Relaxed structures from a DFT study of Mo at the Σ9 (221)[1-10] symmetric tilt grain boundary in fcc Rh

They can include metastable forms and reference structures, such as a clean host or a free molecule. Learned potentials proposed many of the starting structures, and made any amorphous part.

A periodic cell (MoRh151), relaxed in r2SCAN with the first 24 atoms held:
152
Lattice="5.3749 8.0623 0 -5.3749 8.0623 0 0 0 24.6096" pbc="T T T"
Rh 0.672 2.05 0.546
Rh -2.016 10.112 0.546
Rh 0.672 10.112 0.546
Rh 3.359 10.112 0.546
Rh -0.672 4.211 1.101
Rh 2.016 4.21 1.101
Rh -0.672 12.273 1.101
Rh 2.016 12.273 1.101
Rh -2.016 6.545 1.684
Rh 0.672 6.545 1.684
Rh 3.359 6.545 1.684
Rh 0.672 14.607 1.684
Rh -0.672 2.514 22.925
Rh -3.359 10.576 22.925
Rh -0.672 10.576 22.925
Rh 2.016 10.576 22.925
Rh -4.703 8.241 23.508
Rh -2.016 8.241 23.508
Rh 0.672 8.241 23.508
Rh 3.359 8.241 23.508
Rh -3.359 6.081 24.064
Rh -0.672 6.081 24.064
Rh 2.016 6.081 24.064
Rh -0.672 14.143 24.064
Rh -3.362 8.728 2.363
Rh -0.671 8.728 2.362
Rh 2.016 8.73 2.365
Rh 4.701 8.729 2.365
Rh 0.67 2.921 3.012
Rh -2.016 10.976 3.014
Rh 0.672 10.983 3.012
Rh 3.358 10.984 3.012
Rh -3.36 5.168 3.609
Rh -0.672 5.168 3.61
Rh 2.015 5.169 3.609
Rh -0.671 13.231 3.609
Rh -4.706 7.39 4.246
Rh -2.017 7.391 4.245
Rh 0.672 7.39 4.245
Rh 3.358 7.391 4.253
Rh -0.675 1.569 4.904
Rh -3.36 9.633 4.899
Rh -0.673 9.633 4.898
Rh 2.017 9.631 4.905
Rh -2.015 3.83 5.519
Rh 0.674 3.83 5.521
Rh -2.015 11.89 5.498
Rh 0.671 11.892 5.52
Rh -3.361 6.053 6.154
Rh -0.67 6.053 6.154
Rh 2.015 6.054 6.159
Rh -0.672 14.117 6.159
Rh -4.694 8.282 6.77
Rh -2.017 8.275 6.788
Rh 0.66 8.282 6.77
Rh 3.358 8.266 6.799
Rh -0.668 2.465 7.403
Rh -3.356 10.532 7.402
Rh -0.675 10.531 7.402
Rh 2.012 10.528 7.404
Rh -2.014 4.713 8.06
Rh 0.673 4.708 8.056
Rh -2.014 12.786 8.063
Rh 0.672 12.77 8.056
Rh -3.363 6.934 8.695
Rh -0.669 6.933 8.696
Rh 2.032 6.91 8.752
Rh -0.688 14.972 8.752
Rh 0.66 1.094 9.287
Rh -2.016 9.181 9.294
Rh 0.683 9.156 9.288
Rh 3.359 9.184 9.293
Rh -0.667 3.373 9.933
Rh 2.021 3.393 9.946
Rh 2.011 11.436 9.934
Rh -0.677 11.455 9.945
Mo 3.358 5.529 10.621
Rh -2.016 5.556 10.621
Rh 0.675 5.557 10.624
Rh 0.667 13.619 10.624
Rh -3.363 7.901 11.207
Rh -0.668 7.9 11.207
Rh 2.024 7.914 11.224
Rh 4.695 7.913 11.221
Rh 0.679 2.014 11.752
Rh -2.017 10.056 11.756
Rh 0.661 10.076 11.752
Rh 3.358 10.076 11.753
Rh -3.366 6.015 12.85
Rh -0.671 6.015 12.85
Rh 2.016 5.987 12.835
Rh -0.679 14.05 12.835
Rh -2.018 3.863 13.41
Rh 0.666 3.854 13.42
Rh -2.018 11.915 13.403
Rh 0.673 11.918 13.419
Rh -0.676 1.509 13.978
Rh -3.361 9.578 13.98
Rh -0.677 9.578 13.98
Rh 2.012 9.572 13.977
Rh -4.699 7.403 14.675
Rh -2.017 7.396 14.669
Rh 0.664 7.403 14.675
Rh 3.357 7.39 14.659
Rh -3.363 5.148 15.319
Rh -0.671 5.148 15.319
Rh 2.018 5.143 15.317
Rh -0.677 13.206 15.317
Rh 0.669 2.894 15.917
Rh -2.018 10.952 15.921
Rh 0.671 10.957 15.916
Rh 3.357 10.957 15.913
Rh 2.017 8.734 16.547
Rh 4.699 8.733 16.547
Rh -3.362 8.734 16.551
Rh -0.672 8.734 16.55
Rh -2.017 6.495 17.211
Rh 0.672 6.495 17.21
Rh 3.358 6.494 17.205
Rh 0.67 14.557 17.21
Rh -0.675 4.233 17.822
Rh 2.012 4.232 17.823
Rh -0.675 12.294 17.823
Rh 2.012 12.296 17.822
Rh 0.67 2.015 18.457
Rh -2.017 10.073 18.455
Rh 0.671 10.077 18.457
Rh 3.358 10.078 18.456
Rh -3.361 7.858 19.093
Rh -0.671 7.858 19.092
Rh 2.015 7.859 19.09
Rh 4.702 7.858 19.09
Rh -2.018 5.598 19.704
Rh 0.669 5.598 19.704
Rh 3.357 5.597 19.703
Rh 0.669 13.66 19.705
Rh -0.674 3.359 20.365
Rh 2.012 3.358 20.365
Rh -0.674 11.421 20.365
Rh 2.013 11.421 20.365
Rh 0.67 1.135 20.999
Rh -2.017 9.197 20.996
Rh 0.671 9.197 20.999
Rh 3.358 9.197 20.997
Rh -3.361 6.949 21.596
Rh -0.673 6.949 21.597
Rh 2.014 6.949 21.596
Rh -0.673 15.011 21.596
Rh -2.017 4.699 22.245
Rh 0.67 4.7 22.245
Rh -2.017 12.762 22.243
Rh 0.67 12.762 22.245

A slab (MoRh151, net moment 5.7 μB), relaxed in r2SCAN with the first 24 atoms held:
152
Lattice="5.3749 8.0623 0 -5.3749 8.0623 0 0 0 36.47" pbc="T T F"
Rh -0.674 2.498 16.539
Rh -3.361 10.56 16.539
Rh -0.673 10.56 16.539
Rh 2.014 10.56 16.539
Rh -4.705 8.234 17.149
Rh -2.017 8.234 17.149
Rh 0.67 8.234 17.149
Rh 3.358 8.234 17.149
Rh -3.361 6.07 17.683
Rh -0.674 6.07 17.683
Rh 2.014 6.069 17.683
Rh -0.673 14.132 17.683
Rh 0.67 2.067 18.78
Rh -2.017 10.13 18.78
Rh 0.67 10.13 18.78
Rh 3.358 10.13 18.78
Rh -0.674 4.225 19.342
Rh 2.014 4.225 19.342
Rh -0.673 12.287 19.342
Rh 2.014 12.287 19.342
Rh -2.017 6.571 19.915
Rh 0.67 6.571 19.915
Rh 3.358 6.571 19.915
Rh 0.67 14.633 19.915
Rh -3.365 5.971 6.501
Rh -0.677 5.971 6.501
Rh 2.01 5.971 6.501
Rh -0.677 14.033 6.501
Rh -2.021 3.79 7.076
Rh 0.666 3.79 7.076
Rh -2.021 11.852 7.076
Rh 0.666 11.853 7.076
Rh -0.677 1.584 7.683
Rh -3.365 9.647 7.683
Rh -0.677 9.647 7.683
Rh 2.01 9.647 7.683
Rh -4.706 7.411 8.237
Rh -2.019 7.411 8.237
Rh 0.669 7.411 8.237
Rh 3.356 7.411 8.237
Rh -3.36 5.15 8.934
Rh -0.673 5.15 8.934
Rh 2.014 5.15 8.934
Rh -0.673 13.212 8.934
Rh 0.671 2.882 9.569
Rh -2.016 10.944 9.569
Rh 0.671 10.944 9.569
Rh 3.359 10.944 9.569
Rh -3.36 8.699 10.166
Rh -0.673 8.699 10.166
Rh 2.015 8.699 10.166
Rh 4.702 8.7 10.166
Rh -2.017 6.474 10.823
Rh 0.67 6.474 10.823
Rh 3.357 6.474 10.823
Rh 0.67 14.536 10.823
Rh -0.675 4.231 11.432
Rh 2.013 4.231 11.431
Rh -0.675 12.294 11.431
Rh 2.013 12.294 11.431
Rh 0.669 2.007 12.081
Rh -2.018 10.069 12.082
Rh 0.669 10.069 12.082
Rh 3.357 10.069 12.081
Rh -3.361 7.854 12.703
Rh -0.674 7.854 12.704
Rh 2.014 7.854 12.704
Rh 4.701 7.854 12.704
Rh -2.018 5.595 13.331
Rh 0.67 5.595 13.331
Rh 3.357 5.595 13.331
Rh 0.67 13.658 13.331
Rh -0.675 3.348 13.989
Rh 2.012 3.348 13.989
Rh -0.675 11.41 13.988
Rh 2.012 11.41 13.989
Rh 0.669 1.122 14.62
Rh -2.019 9.185 14.62
Rh 0.669 9.184 14.62
Rh 3.357 9.184 14.62
Rh -3.362 6.948 15.224
Rh -0.675 6.948 15.224
Rh 2.013 6.948 15.224
Rh -0.675 15.011 15.224
Rh -2.019 4.691 15.861
Rh 0.669 4.691 15.861
Rh -2.018 12.753 15.862
Rh 0.668 12.753 15.861
Rh -3.363 8.752 20.602
Rh -0.675 8.755 20.609
Rh 2.013 8.752 20.602
Rh 4.7 8.754 20.61
Rh 0.668 2.947 21.248
Rh 3.357 11.009 21.248
Rh -2.02 11.007 21.253
Rh 0.67 11.007 21.253
Rh -0.675 5.19 21.849
Rh -0.674 13.248 21.829
Rh -3.364 5.19 21.851
Rh 2.015 5.19 21.851
Rh -4.709 7.411 22.484
Rh -2.02 7.413 22.482
Rh 0.671 7.412 22.482
Rh 3.358 7.411 22.484
Rh -0.674 1.591 23.143
Rh -3.355 9.664 23.124
Rh -0.674 9.657 23.148
Rh 2.007 9.663 23.125
Rh -2.02 3.853 23.768
Rh 0.673 3.852 23.767
Rh -2.014 11.919 23.772
Rh 0.667 11.918 23.772
Rh -3.364 6.07 24.386
Rh -0.674 6.072 24.392
Rh 2.015 6.069 24.386
Rh -0.674 14.145 24.409
Rh -4.716 8.287 25.044
Rh -2.021 8.289 25.043
Rh 0.672 8.289 25.044
Rh 3.367 8.286 25.043
Rh -0.674 2.476 25.647
Rh -3.372 10.515 25.643
Rh 2.024 10.515 25.643
Rh -0.673 10.536 25.652
Rh -2.023 4.702 26.301
Rh 0.677 4.701 26.301
Rh -2.002 12.782 26.306
Rh 0.657 12.781 26.306
Rh -3.389 6.948 26.903
Rh -0.672 6.948 26.903
Rh 2.044 6.946 26.902
Mo -0.673 14.994 26.98
Rh 0.66 1.132 27.533
Rh -2.022 9.218 27.535
Rh 0.676 9.217 27.535
Rh 3.369 9.195 27.534
Rh -0.675 3.416 28.217
Rh 2.021 3.432 28.228
Rh -0.675 11.479 28.238
Rh 2.003 11.495 28.23
Rh -2.012 5.654 28.784
Rh 0.658 5.653 28.783
Rh 3.36 5.652 28.81
Rh 0.663 13.715 28.81
Rh -3.368 7.861 29.405
Rh -0.677 7.856 29.385
Rh 2.014 7.86 29.403
Rh 4.699 7.853 29.399
Rh 0.674 2.004 29.961
Rh -2.023 10.041 29.963
Rh 0.669 10.041 29.963
Rh 3.347 10.066 29.96

A slab (MoRh151, net moment 3.7 μB), relaxed in r2SCAN with the first 24 atoms held:
152
Lattice="5.3749 8.0623 0 -5.3749 8.0623 0 0 0 36.47" pbc="T T F"
Rh -0.674 2.498 16.539
Rh -3.361 10.56 16.539
Rh -0.673 10.56 16.539
Rh 2.014 10.56 16.539
Rh -4.705 8.234 17.149
Rh -2.017 8.234 17.149
Rh 0.67 8.234 17.149
Rh 3.358 8.234 17.149
Rh -3.361 6.07 17.683
Rh -0.674 6.07 17.683
Rh 2.014 6.069 17.683
Rh -0.673 14.132 17.683
Rh 0.67 2.067 18.78
Rh -2.017 10.13 18.78
Rh 0.67 10.13 18.78
Rh 3.358 10.13 18.78
Rh -0.674 4.225 19.342
Rh 2.014 4.225 19.342
Rh -0.673 12.287 19.342
Rh 2.014 12.287 19.342
Rh -2.017 6.571 19.915
Rh 0.67 6.571 19.915
Rh 3.358 6.571 19.915
Rh 0.67 14.633 19.915
Rh -3.365 5.971 6.501
Rh -0.677 5.971 6.501
Rh 2.01 5.971 6.501
Rh -0.677 14.033 6.501
Rh -2.021 3.79 7.076
Rh 0.666 3.79 7.076
Rh -2.021 11.852 7.076
Rh 0.666 11.852 7.076
Rh -0.677 1.584 7.682
Rh -3.365 9.647 7.682
Rh -0.677 9.647 7.682
Rh 2.01 9.647 7.682
Rh -4.706 7.411 8.237
Rh -2.019 7.411 8.237
Rh 0.669 7.411 8.237
Rh 3.356 7.411 8.237
Rh -3.36 5.15 8.934
Rh -0.673 5.15 8.934
Rh 2.014 5.15 8.934
Rh -0.673 13.212 8.934
Rh 0.671 2.882 9.569
Rh -2.016 10.944 9.569
Rh 0.671 10.944 9.569
Rh 3.359 10.944 9.569
Rh -3.36 8.699 10.166
Rh -0.673 8.699 10.166
Rh 2.014 8.699 10.166
Rh 4.702 8.699 10.166
Rh -2.017 6.474 10.823
Rh 0.67 6.474 10.823
Rh 3.357 6.474 10.823
Rh 0.67 14.536 10.822
Rh -0.675 4.231 11.431
Rh 2.013 4.231 11.431
Rh -0.675 12.294 11.431
Rh 2.013 12.294 11.431
Rh 0.669 2.007 12.081
Rh -2.018 10.069 12.082
Rh 0.669 10.069 12.082
Rh 3.357 10.069 12.082
Rh -3.361 7.854 12.704
Rh -0.674 7.854 12.704
Rh 2.014 7.854 12.704
Rh 4.701 7.854 12.704
Rh -2.018 5.595 13.331
Rh 0.67 5.595 13.331
Rh 3.357 5.595 13.331
Rh 0.67 13.658 13.331
Rh -0.675 3.347 13.989
Rh 2.012 3.348 13.989
Rh -0.675 11.41 13.989
Rh 2.012 11.41 13.989
Rh 0.669 1.122 14.62
Rh -2.018 9.185 14.62
Rh 0.669 9.184 14.62
Rh 3.356 9.184 14.62
Rh -3.363 6.948 15.224
Rh -0.675 6.948 15.224
Rh 2.012 6.948 15.224
Rh -0.675 15.01 15.224
Rh -2.019 4.691 15.862
Rh 0.669 4.69 15.861
Rh -2.019 12.753 15.861
Rh 0.668 12.753 15.861
Rh -3.363 8.755 20.604
Rh -0.674 8.754 20.605
Rh 2.012 8.754 20.608
Rh 4.7 8.754 20.609
Rh 0.67 2.942 21.248
Rh 0.668 11.005 21.249
Rh -2.019 11.005 21.252
Rh 3.356 11.006 21.253
Rh -0.674 5.188 21.85
Rh 2.015 5.188 21.846
Rh -0.676 13.251 21.846
Rh -3.362 5.188 21.85
Rh -4.705 7.411 22.481
Rh -2.019 7.405 22.463
Rh 0.668 7.412 22.481
Rh 3.356 7.41 22.48
Rh -0.672 1.594 23.145
Rh -3.36 9.656 23.141
Rh -0.675 9.656 23.141
Rh 2.012 9.656 23.144
Rh 0.661 3.865 23.749
Rh 0.681 11.927 23.749
Rh -2.017 3.856 23.771
Rh -2.017 11.912 23.768
Rh -3.358 6.072 24.396
Rh -0.677 6.071 24.395
Rh 2.009 6.068 24.39
Rh -0.671 14.129 24.389
Rh -4.703 8.293 25.039
Rh -2.018 8.304 25.039
Rh 0.667 8.294 25.039
Rh 3.357 8.292 25.047
Rh -0.671 2.469 25.652
Rh -3.349 10.524 25.655
Rh -0.685 10.525 25.655
Rh 2.012 10.531 25.651
Rh -2.017 4.701 26.309
Rh 0.679 4.679 26.297
Rh 0.663 12.741 26.297
Rh -2.017 12.762 26.3
Rh 2.007 6.94 26.902
Rh -3.344 6.967 26.908
Rh -0.687 6.966 26.908
Rh -0.664 15.001 26.902
Rh 0.702 1.147 27.54
Rh 0.64 9.21 27.539
Rh 3.359 9.212 27.536
Mo -2.018 9.19 27.621
Rh -0.67 3.414 28.225
Rh 2.021 3.392 28.213
Rh -0.682 11.453 28.211
Rh 2.008 11.477 28.226
Rh -2.02 5.644 28.801
Rh 3.355 5.643 28.774
Rh 0.659 5.662 28.785
Rh 0.676 13.724 28.786
Rh -3.357 7.847 29.412
Rh -0.683 7.848 29.412
Rh 2.026 7.849 29.389
Rh 4.683 7.848 29.389
Rh 0.671 1.973 29.968
Rh -2.02 10.036 29.991
Rh 0.663 10.036 29.968
Rh 3.354 10.035 29.957

A slab (MoRh151, net moment 5.5 μB), relaxed in r2SCAN with the first 24 atoms held:
152
Lattice="5.3749 8.0623 0 -5.3749 8.0623 0 0 0 36.47" pbc="T T F"
Rh -0.674 2.498 16.539
Rh -3.361 10.56 16.539
Rh -0.673 10.56 16.539
Rh 2.014 10.56 16.539
Rh -4.705 8.234 17.149
Rh -2.017 8.234 17.149
Rh 0.67 8.234 17.149
Rh 3.358 8.234 17.149
Rh -3.361 6.07 17.683
Rh -0.674 6.07 17.683
Rh 2.014 6.069 17.683
Rh -0.673 14.132 17.683
Rh 0.67 2.067 18.78
Rh -2.017 10.13 18.78
Rh 0.67 10.13 18.78
Rh 3.358 10.13 18.78
Rh -0.674 4.225 19.342
Rh 2.014 4.225 19.342
Rh -0.673 12.287 19.342
Rh 2.014 12.287 19.342
Rh -2.017 6.571 19.915
Rh 0.67 6.571 19.915
Rh 3.358 6.571 19.915
Rh 0.67 14.633 19.915
Rh -3.365 5.971 6.501
Rh -0.677 5.971 6.5
Rh 2.01 5.971 6.5
Rh -0.677 14.033 6.501
Rh -2.021 3.79 7.076
Rh 0.666 3.79 7.076
Rh -2.021 11.852 7.076
Rh 0.666 11.852 7.076
Rh -0.677 1.584 7.682
Rh -3.365 9.647 7.682
Rh -0.677 9.647 7.682
Rh 2.01 9.647 7.682
Rh -4.706 7.411 8.237
Rh -2.019 7.411 8.237
Rh 0.669 7.411 8.237
Rh 3.356 7.411 8.237
Rh -3.361 5.15 8.934
Rh -0.673 5.15 8.934
Rh 2.014 5.15 8.934
Rh -0.673 13.212 8.934
Rh 0.671 2.882 9.569
Rh -2.016 10.944 9.569
Rh 0.671 10.944 9.569
Rh 3.359 10.944 9.569
Rh -3.36 8.699 10.166
Rh -0.673 8.699 10.166
Rh 2.014 8.699 10.166
Rh 4.702 8.699 10.166
Rh -2.017 6.474 10.823
Rh 0.67 6.474 10.823
Rh 3.357 6.474 10.823
Rh 0.67 14.536 10.823
Rh -0.675 4.231 11.431
Rh 2.012 4.231 11.431
Rh -0.675 12.294 11.431
Rh 2.013 12.294 11.431
Rh 0.669 2.007 12.082
Rh -2.018 10.069 12.081
Rh 0.669 10.069 12.081
Rh 3.357 10.069 12.081
Rh -3.361 7.854 12.704
Rh -0.674 7.854 12.704
Rh 2.014 7.854 12.704
Rh 4.701 7.854 12.704
Rh -2.018 5.595 13.331
Rh 0.67 5.595 13.331
Rh 3.357 5.595 13.331
Rh 0.67 13.658 13.331
Rh -0.675 3.347 13.989
Rh 2.012 3.347 13.989
Rh -0.675 11.409 13.989
Rh 2.012 11.41 13.989
Rh 0.669 1.122 14.62
Rh -2.019 9.184 14.62
Rh 0.669 9.184 14.62
Rh 3.356 9.184 14.62
Rh -3.362 6.948 15.224
Rh -0.675 6.948 15.224
Rh 2.012 6.948 15.224
Rh -0.675 15.01 15.224
Rh -2.019 4.691 15.861
Rh 0.669 4.691 15.861
Rh -2.019 12.753 15.861
Rh 0.669 12.753 15.861
Rh -0.675 8.75 20.607
Rh -3.361 8.754 20.606
Rh 2.012 8.755 20.606
Rh 4.7 8.755 20.607
Rh 0.669 2.946 21.252
Rh -2.017 11.007 21.253
Rh 0.668 11.006 21.253
Rh 3.356 11.009 21.252
Rh -3.364 5.187 21.848
Rh 2.015 5.188 21.848
Rh -0.674 5.19 21.851
Rh -0.674 13.249 21.853
Rh -4.708 7.412 22.477
Rh -2.021 7.413 22.482
Rh 0.671 7.414 22.482
Rh 3.358 7.412 22.478
Rh -0.674 1.594 23.141
Rh -0.674 9.647 23.128
Rh -3.36 9.658 23.145
Rh 2.012 9.658 23.145
Rh -2.018 3.858 23.767
Rh 0.672 3.858 23.767
Rh -2.016 11.915 23.771
Rh 0.669 11.914 23.77
Rh -3.353 6.082 24.375
Rh -0.674 6.077 24.394
Rh 2.004 6.083 24.375
Rh -0.674 14.131 24.39
Rh -4.704 8.29 25.044
Rh -2.016 8.301 25.046
Rh 0.666 8.3 25.047
Rh 3.354 8.29 25.044
Rh -3.364 10.537 25.649
Rh 2.018 10.538 25.65
Rh -0.673 2.474 25.651
Rh -0.673 10.557 25.681
Rh -2.017 4.705 26.302
Rh 0.672 4.704 26.302
Rh -2.01 12.757 26.315
Rh 0.664 12.757 26.314
Rh -3.369 6.928 26.902
Rh -0.672 6.944 26.915
Rh 2.023 6.928 26.902
Rh -0.673 15.001 26.909
Rh 0.673 1.145 27.54
Rh -2.011 9.23 27.546
Rh 0.664 9.229 27.544
Rh 3.356 9.208 27.539
Rh -0.675 3.417 28.228
Rh 2.013 3.412 28.224
Mo -0.675 11.443 28.247
Rh 2.013 11.476 28.223
Rh 3.376 5.619 28.798
Rh -2.03 5.652 28.789
Rh 0.677 5.652 28.788
Rh 0.644 13.678 28.797
Rh 4.699 7.85 29.392
Rh -3.362 7.866 29.397
Rh -0.676 7.862 29.405
Rh 2.007 7.867 29.398
Rh 0.663 1.98 29.965
Rh 3.359 10.042 29.964
Rh -1.994 10.07 29.983
Rh 0.641 10.07 29.983
